Simulation summary

With DFT-LDA, we obtain for WRh (P-6m2) an elastic Debye temperature of 372.9 K.

With GGA-PBE, we obtain for NbFeB (Fmmm) a density of 7.683 g/cm³, a mean distance to the nearest neighbour of 2.308 Å, a lattice constant a of 4.715 Å, a lattice constant b of 7.449 Å, a lattice constant c of 7.856 Å and a mean distance from the Nb site to its 15 nearest neighbours of 2.711 Å.